Crystal & Space group & Case & Theory & Remark & Result \\
\hline
Zr at the Cu(111)/Ru(0001) coincidence interface & - & interfacial solute density of one atom per 0.72 nm², 13:12 surface cells in coincidence at 16.1°, ruthenium layer strained by -2.7% and -2.7% & r²SCAN & not checked against measurements; an idealized interface, with no sites tried inside the Ru; the conductor would break within itself first & E$_{seg}$^FS (solute on the Ru fracture surface vs. substitutional in bulk Cu, negative if bound) -1.27 eV \\
C & Fd-3m, #227 & cleavage along the (311) plane, interlayer spacing 0.80 Å at the cleavage plane & r²SCAN+rVV10 on r²SCAN geometries & not checked against measurements & ideal work of separation to form two surfaces relaxed with (1×1) periodicity 13.52 J/m2; ideal work of separation W$_{sep}$ to create two unrelaxed surfaces 16.38 J/m2; rigid-block cohesive strength estimated at the separation of maximum traction in r2SCAN 190.0 GPa \\
gaseous Ti(C5Me5)H3 & - & name: trihydrido(pentamethylcyclopentadienyl)titanium & binary-encounter-Bethe (BEB) theory on Hartree-Fock orbitals with an ωB97M-V threshold & not checked against measurements & electron-impact ionization rate constant (Maxwellian EEDF, T$_e$ = 2 eV) 8.9e-16 m³/s; electron-impact ionization rate constant (Maxwellian EEDF, T$_e$ = 3 eV) 6.2e-15 m³/s; electron-impact ionization rate constant (Maxwellian EEDF, T$_e$ = 5 eV) 3.8e-14 m³/s; electron-impact ionization rate constant (Maxwellian EEDF, T$_e$ = 10 eV) 1.9e-13 m³/s \\
amorphous In-Ga mixed oxide with a molar In-to-Ga ratio of 1:5 & - & Ga atom (with a share of the trapped electrons; neighbours O at 1.89, 1.91 and 2.03 Å; nearest metal Ga at 2.44 Å; 2.77 Å from the defect) at interstitial H (charge -1; as a hydroxyl; nearest metals Ga at 2.2 Å, In at 2.6 Å, Ga at 2.8 Å, Ga at 2.8 Å and Ga at 3.1 Å) & LAK ΔSCF on r²SCAN geometries & not checked against measurements; a learned potential made the glass; metals trap two of the electrons, and in HSE06 such forms are almost never as stable as charge +1; includes a lasting rearrangement of the glass; without the cell's charged background, about 0.2 eV higher per unit of positive charge & core-electron binding energy shift ΔCEBE of Ga 2p from the Ga mean in the defect-free film -0.46 eV \\
pre-reactive complex in the gas-phase insertion reaction of MoF$_5$ with SiF$_2$ to give Mo(SiF$_3$)F$_4$ & - & S = 1/2 & r²SCAN-D4//ωB97X-D3(BJ) & not checked against measurements & ΔH(298 K) relative to separated reactants -67.7 kJ/mol \\
RhSi & Pnma & interstitial Br, most stable site, Br taken from HBr with release of H2 & r²SCAN+rVV10 on rescaled r²SCAN geometries & not checked against measurements; the lowest interstitial has a host atom off its site, which may take a high barrier to reach; the small cell strains the interstitial, raising its energy & solution energy without ZPE correction 6.01 eV; solution energy including r2SCAN zero-point energy 6.02 eV \\
N1 Ti1 & Fm-3m, #225 & ordered substitutional alloy with Mn occupying 1/8 of the Ti sites, neutral Ti7MnN8 cell of symmetry Fm-3m, in tension along [100], other stresses relaxed & RPBE & - & true tensile stress σ at ε = 1% 3.56 GPa; true tensile stress σ at ε = 2.5% 8.34 GPa; true tensile stress σ at ε = 5% 14.7 GPa; true tensile stress σ at ε = 7.5% 19.4 GPa; true tensile stress σ at ε = 10% 22.2 GPa; true tensile stress σ at ε = 12.5% 23.3 GPa \\
amorphous In-Ga-Zn oxide (In:Ga:Zn = 2:1:1) & - & O atom (bonded to 1 In, 1 Ga and 1 Zn; 3.23 Å from the defect) at interstitial H (charge -1; as H on metal; nearest metals In at 1.8 Å, In at 1.9 Å, Zn at 2.7 Å, Zn at 3.0 Å and In at 3.2 Å) & LAK on r²SCAN geometries & such values missed their lab check; a learned potential made the glass; usually not the lowest form at this charge & nuclear quadrupole coupling constant C_Q of ¹⁷O 1.92 MHz \\
parallel bilayer MoS$_2$ on the sliding pathway with initial state AbA BcB and final state AbA CaC & - & biaxial strain ε = +1%, site order: bottom to top, uppercase = anion & rev-vdW-DF2 & not checked against measurements & theoretical shear strength for interlayer slip 525 MPa \\
Zn migration along the Σ5 (210)[001] symmetric tilt grain boundary in fcc Ir & - & - & PBEsol & the same calculation in r2SCAN missed its lab check & Zn_Ir–V_Ir pair migration barrier along [001] 1.60 eV; Zn_Ir–V_Ir pair migration barrier along [1-20] 2.12 eV; migration activation energy E$_m$ of interstitial(cy) Zn parallel to [001] 1.69 eV; migration activation energy E$_m$ of interstitial(cy) Zn parallel to [1-20] 2.45 eV \\
Cl-decorated •Ge≡Ge_3 center in the near-interface region of a HfO$_2$/Ge(001) stack & - & at a depth of 0.4 Å in Ge, measured from interface 1 between its upper (001) face and HfO$_2$ & HSE06 & one site in one model; shallow levels aren't counted; a lower structure may be missing & q for all E$_F$ within the Ge band gap 0.00 e \\
indium substituting for aluminum at the (211) twin boundary in θ-CuAl$_2$ & - & area per solute atom of 0.74 nm² & RPBE & not checked against measurements & lowest segregation energy, referenced to a substitutional site in bulk CuAl$_2$ (negative values favour segregation) -0.18 eV \\